Computed values

## gas-phase reaction IrO3 → IrO2 + O
a collision-limit estimate on CCSD(T)//PBE0-D3(BJ) with Lindemann falloff results
remark: not checked against measurements; the program warned about an electronic state
log10 of the upper-bound first-order rate constant (s⁻¹) at 300 °C under 100 Pa of N$_2$: -24.2

## the gas-phase reaction Al(Me-amd)Cl2 → AlCl2 + Me-amd, Me-amd: N,N'-dimethylacetamidinate
a collision-limit estimate on CCSD(T)//PBE0-D3(BJ) with Lindemann falloff results
remark: not checked against measurements; the program warned about an electronic state
log10 of the upper-bound first-order rate constant (s⁻¹) at 300 °C under 100 Pa of N$_2$: -27.1

## gas-phase reaction CH2CCHCHCHCCH → CH2CCCHCHCCH + H
a collision-limit estimate on CCSD(T)//PBE0-D3(BJ) with Lindemann falloff results
remark: not checked against measurements
log10 of the upper-bound first-order rate constant (s⁻¹) at 300 °C under 100 Pa of N$_2$: -15.9